When a neutral Sc atom interacting with a neutral In atom in vacuum (lowest state found, referenced to the free atoms) is calculated with scalar-relativistic Hartree-Fock (remark: not checked against measurements; the basis may hold a barely bound electron too tightly), the interaction energy (0.25 Å apart) is 10590.5 eV.
When the reaction Si-O + H2 → Si-H + H-O of one molecule with one Si-O bond in H-free amorphous silicon oxycarbide with 9 at.% C (Si$_{42}$C$_{10}$O$_{64}$ model) (single typical site: bond length 1.61 Å, Si under attack with 4 O neighbors, departing O with 2 Si neighbors and a bond angle of 121°) is calculated with r2SCAN+rVV10 (remark: this method missed its lab check on reaction energies; the glass is a bond-switching model; the attacked bond doesn't fully break), the free energy of reaction (each gas at 1 bar, 25 °C) is 2.20 eV, the free energy of reaction (each gas at 1 bar, 400 °C) is 2.68 eV and the free energy of reaction (each gas at 1 bar, 900 °C) is 3.33 eV.